{"formula": "B4N3P", "sg": "P3m1, No. 156", "case": "(11-20) slab, 5.4 Å thick film", "xc": "DFT (LDA)", "EA [eV]": 4.2}
{"formula": "ordered ScIn0.5Ga0.5O3", "sg": "P-3m1, No. 164", "case": "(10-10) slab, 11.7 Å thick film", "xc": "DFT-PBE", "ionisation energy [eV]": 5.2}
{"formula": "indium scandium gallium nitride (In2Sc3GaN6)", "sg": "Cm, No. 8", "xc": "MACE-MPA-0 (machine-learned potential)", "V/N [Å³/atom]": 14}
{"formula": "MgLuLi2", "sg": "Fm-3m", "xc": "DFT-PBE", "unit cell dimension a [Å]": 7.048, "crystallographic density Dx [g cm⁻³]": 4.045, "average nearest-neighbor distance [Å]": 3.052, "minimum distance between any two atoms [Å]": 3.052}
{"formula": "Hf3As2S3", "sg": "P-62m, No. 189", "case": "(10-10) slab, 6.2 Å thick film", "xc": "DFT (r2SCAN)", "EA [eV]": 3.4}
{"formula": "2H-CaGe2", "xc": "DFT-PBEsol", "density of states within about 0.2 eV of the Fermi energy [states/eV per atom]": 0.121}
{"formula": "indium gallium aluminum nitride (InGaAlN3)", "sg": "P21, No. 4", "case": "(001) slab, 9.8 Å thick film", "xc": "SCAN", "remark": "doubtful: it includes the strain energy of another functional's geometry", "E_surf [J/m^2]": 2.2}
{"formula": "RuCoAl2 intermetallic", "sg": "Fm-3m, No. 225", "case": "zinc at the ruthenium position, 1-in-8 replacement", "xc": "WC", "remark": "doubtful: it includes the strain energy of another functional's geometry", "substitution energy [eV]": 1.0}